C8H26Br6O4S4Te [P-1] | r2SCAN+rVV10 | stiffness coefficient c11: 20.4 GPa | stiffness coefficient c12: 8.9 GPa | stiffness coefficient c13: 7.4 GPa | stiffness coefficient c22: 18.0 GPa | stiffness coefficient c23: 6.2 GPa | stiffness coefficient c33: 17.6 GPa
DyPt4In [F-43m] | r2SCAN | shear modulus μ: 60.0 GPa | elastic modulus (E): 162 GPa | lateral contraction ratio ν: 0.35 | density ρ: 16.1 g/cm³ | incompressibility K: 181 GPa | A_U: 0.53
Ag3CrO4Cl [P4/nmm, no. 129] | r2SCAN | density-of-states mass of conduction electrons: 2.3 m_0 | effective conduction band density of states (300 K): 8.9e+19 cm^-3 | spacing of the two lowest CBs: 0.05 eV | hole effective mass m_h*: 1.5 m_0 | hole density-of-states effective mass: 4.5 m_0 | effective valence band density of states (300 K): 2.4e+20 cm^-3
Cs2S3 [Cmc21] | r2SCAN+rVV10 | B/G ratio: 2.13 | longitudinal sound velocity v_L: 2.64 km/s | shear wave velocity: 1.42 km/s | Debye sound velocity v_D: 1.58 km/s | Debye characteristic temperature: 147 K | minimum lattice contribution to the thermal conductivity: 0.29 W m⁻¹ K⁻¹